Sc3BiSbTe [No. 10], (1,1) superlattice | HSE06 | calculated band gap E_g: 0.00 eV
NaLiB2C2 [P-3m1], 1 + 1 superlattice | PBE0@PBE | calculated band gap E_g: 2.56 eV
Hf2Zr2C2SeS [No. 156], (2,2) superlattice | HSE06 | calculated band gap E_g: 0.00 eV
TiNiPt2AlGa [No. 25], (1,1) superlattice | HSE06 | calculated band gap E_g: 0.00 eV
Ba2HgSn [No. 123] | r²SCAN | calculated band gap E_g: 0.00 eV
NbCoSi [Pnma] | BEEF-vdW | calculated band gap E_g: 0.00 eV
ZnCd5Se2Te4 [No. 156] | MS2 | calculated band gap E_g: 0.63 eV
Zn2VSe2S2 [C2], 1 + 1 superlattice | optB88-vdW | calculated band gap E_g: 0.00 eV
L12 Pt3Ga | WC | calculated band gap E_g: 0.00 eV
CsLuTe2 [No. 166] | HSE06 | calculated band gap E_g: 2.04 eV
1T-SnSe2 [No. 164] | PBEsol | calculated band gap E_g: 0.64 eV [experiment: band gap = 1.05 eV (approximate value)]
HfZrTeSe [No. 6], (2,2) superlattice | MS-PBEl | calculated band gap E_g: 0.00 eV
CaFeRuNi3 [P6/mmm], 1 + 1 superlattice | TPSS | calculated band gap E_g: 0.00 eV
MgAlGaSe4 [No. 16], (3,3) superlattice | HSEsol | calculated band gap E_g: 2.47 eV
TiTaCN [C2/m] | HISS | calculated band gap E_g: 0.00 eV
CaYS2 [No. 123] | HSE06 | calculated band gap E_g: 0.00 eV